Simulation summary

Al3CuNi (R3m, #160), (11-20) surface plane, 8.3 Å thick film by HISS → calculated Eg 0.0 eV
Ag2GeTe3 (Cmc21, #36), (110) surface plane, 13.2 Å thick film by HSE06 hybrid DFT → electron affinity 4.3 eV
BiFePb2O6 (C2/m, #12) by PBEsol+DMFT (remark: not the ground state) → largest long-lived d-shell local moment in the paramagnetic state 3.064 μB, max. instantaneous d moment 3.304 μB
SrAu11Cu (P-1), neutral Au vacancy (next to 9 Au and 1 Cu), 26-atom cell by vdW-DF3-opt2 (remark: doubtful) → density of electronic states g(E) within roughly 0.4 eV on either side of the Fermi level 0.271 states/eV per atom
K2H6CoP2O8 (C2/m, #12) by BLYP (remark: doubtful) → calculated widest gap in the density of states around EF 1.192 eV
Pd8Pt3Mg2 (P-1, #2), (010) surface plane, 11.8 Å thick film by rev-vdW-DF2 → work function φ 4.5 eV
Ni2CoW (I-4m2, #119), neutral V_Ni center (site 1 of 2), 32-atom simulation cell, with respect to the elemental phases by DFT (PBEsol) → formation enthalpy 1.9 eV
Pd2PtHf (I4/mmm, #139), (100) surface plane, 9.9 Å thick film by r2SCAN meta-GGA → work function φ 4.3 eV
LaFI2 (P63/mmc, #194), 2D form, 2L by TPSS → calculated Eg (direct) 2.767 eV
AlAgMg2S4 (I-42m, #121), (100) surface plane, 5.7 Å thick film by r2SCAN meta-GGA → ionisation energy 6.3 eV
LaPd8In2 (P-1), (010) surface, 6.2 Å film by AM05 (remark: doubtful: it includes the strain energy of another functional's geometry) → specific surface energy 1.5 J m-2
M-gadolinium niobate by r2SCAN meta-GGA → largest local spin magnetic moment μ_spin 6.934 μB
ordered ZnS0.5Se0.5 (Cm, #8) by DFT (PBEsol) → a-axis length 20.18 Å, lattice parameter b 3.884 Å, unit-cell edge length c 6.725 Å
AgAuMn (I4mm, #107), (110) surface plane, 11.8 Å thick film by DFT-LDA → total magnetic moment per atom 1.4 μ_B/atom
WSTe (Pmma, #51), 2D form, 1L by HSE06+D3 → calculated Eg (direct) 1.826 eV
Ni4Ti3 (R-3, #148), Bi_Ti center, on 1 of 12 sublattice sites by HSE06 hybrid DFT (remark: doubtful: the cells may differ in a second way, such as a distortion that only some of them made, so their differences needn't come from the stated change) → density of electronic states g(E) within roughly 0.4 eV on either side of the Fermi level 0.419 states/eV per atom